[r2SCAN] symmetric [010] tilt grain boundary on the (301) plane in beta-tin (remark: r2SCAN puts another bulk phase lower; may depend on the cell's size): shortest Sn-Sn distance = 2.97 Å